Calculated properties

[DFT-PBEsol] NiPdPb₃ [Pnma]: formation energy from the elements = -0.04 eV atom⁻¹
[DFT-r2SCAN] Ti₈C₃N₄ [P1]: elastic shear modulus = 172 GPa, elastic modulus = 418 GPa
[DFT-r2SCAN] Bi₄O₇ [P1̄]: electronic dielectric permittivity εel (r2SCAN meta-GGA) = 5.84
[DFT-r2SCAN] LiBa24Sb6I29 [P1], (11-1) surface (remark: perhaps lowered by a distortion): E_surf = 0.18 J m⁻²
[DFT-r2SCAN] Pt₂Hf₇N₆ [P6₃/mmc]: formation energy from the elements = -1.54 eV atom⁻¹
[DFT-r2SCAN] Ba₂Si [P6̄2m]: magnetic moment = 0.00 μB per atom
[r2SCAN+rVV10] Ag8MnIn7Te12Se3I [P1]: atomic volume = 32.2 A^3/atom
[DFT-HSE06] HfZrO4 [P21/c]: theoretical minimum direct band gap = 5.31 eV